1. tetragonal Hf5 Ru4 V1 (P4/mmm): r2SCAN electrons per atom (filled shells, Hf 5d) 2.9, band centre from the Fermi level (filled shells, Hf 5d) -2.89 eV, electrons per atom (filled shells, V 3d) 3.8, band centre from the Fermi level (filled shells, V 3d) -1.87 eV, electrons per atom (filled shells, Ru 4d) 7.4, band centre from the Fermi level (filled shells, Ru 4d) -2.93 eV
2. trigonal H6 Li1 Na2 Rh1 (P-3m1): r2SCAN electrons per atom (filled shells, Rh 4d) 8.4, band centre from the valence band top (filled shells, Rh 4d) -1.06 eV, electrons per atom (filled shells, H 1s) 1.3, band centre from the valence band top (filled shells, H 1s) -1.91 eV
3. monoclinic Au6 Ge2 Mg1 (C2/m): r2SCAN electrons per atom (filled shells, Au 5d) 9.7, band centre from the Fermi level (filled shells, Au 5d) -4.70 eV, electrons per atom (filled shells, Ge 4s) 1.8, band centre from the Fermi level (filled shells, Ge 4s) -8.33 eV, electrons per atom (filled shells, Ge 4p) 2.8, band centre from the Fermi level (filled shells, Ge 4p) -4.10 eV
4. tetragonal Al2 Mg1 Rh4 Y1 (P4/mmm): r2SCAN electrons per atom (filled shells, Y 4d) 2.2, band centre from the Fermi level (filled shells, Y 4d) -3.12 eV, electrons per atom (filled shells, Rh 4d) 8.5, band centre from the Fermi level (filled shells, Rh 4d) -2.46 eV, electrons per atom (filled shells, Al 3p) 2.1, band centre from the Fermi level (filled shells, Al 3p) -3.32 eV